First-principles data

HSE06 predicts that a stack of monoclinic HfO2(001) between TiN(111) electrodes (interface 2) (remark: one small model of the interface; this method failed its lab check on electron barriers) has an energy separation of the Fermi level above the oxide valence band maximum of 4.47 eV.
HSE06 gives a stack of monoclinic HfO2(001) between TaC(001) electrodes (interface 2) (remark: one small model of the interface; this method failed its lab check on electron barriers) an energy separation of the Fermi level above the oxide valence band maximum of 4.69 eV.
HSE06 gives a stack of monoclinic HfO2(010) between Mo(110) electrodes with 5.6 more O per nm² (interface 1) (remark: one small model of the interface; this method failed its lab check on electron barriers) an energy separation of the Fermi level above the oxide valence band maximum of 3.96 eV.
HSE06 gives a stack of amorphous Al2O3 between Pt(111) electrodes (interface 1) (remark: one small model of the interface; run without spin; this method failed its lab check on electron barriers) an energy separation of the Fermi level above the oxide valence band maximum of 2.36 eV.